First-principles data

| Crystal | Space group | Case | Method | Result |
|---|---|---|---|---|
| RuNaF6 | R-3 | - | r²SCAN+SOC | maximum local spin moment 2.185 Bohr magnetons; maximum absolute site-resolved orbital moment m_orb 0.032 Bohr magnetons |
| MnTiBa2O6 | Fm-3m | using the Ba2ZrMnO6 cell parameters | PBEsol | maximum local spin moment 2.526 Bohr magnetons |